| Formula | Symmetry | Case | Functional | Remark | Result |
|---|---|---|---|---|---|
| Ca₂MnWO₆ | #14 | - | HSE | - | net moment 0.50 μB/atom |
| CaCu₄SbAs | #65 | at 3 gigapascals | MACE-MPA-0 (machine-learned potential) | - | volume 16.7 Å³/atom |
| GeSb₆S₁₀ | #166 | at 0.5 gigapascals | rev-vdW-DF2 | - | volume 23.5 Å³/atom |
| Cd5Be2S6Se | R3m | - | r²SCAN | - | volume 22.6 Å³/atom |
| Mo₂RhCo₅ | #38 | - | r²SCAN | - | lattice constant a 4.169 Å; lattice constant b 5.163 Å; lattice constant c 8.864 Å; density 10.26 g/cm³; mean distance to the nearest neighbour 2.507 Å |
| Ti4Ru2NiAl9 | P4mm | +3% uniaxial strain along [001] | PET-OMat-S (machine-learned potential) | - | volume 15.1 Å³/atom |
| ordered In₀.₆₂₅Ga₀.₃₇₅P | #12 | - | r²SCAN | - | shear modulus (Hill average) 40.30 GPa; Young's modulus (Hill average) 104.1 GPa; Poisson's ratio (Hill average) 0.291; longitudinal speed of sound in a polycrystal 4.963 km/s; transverse speed of sound in a polycrystal 2.693 km/s; elastic Debye temperature 333.7 K |
| TiPt₄S₃Se₇ | #156 | - | GFN1-xTB (tight binding) | doubtful: it relaxed to a cell whose proportions differ from the given one's by over 8%; without LO-TO splitting | top optical phonon 280 cm-1 |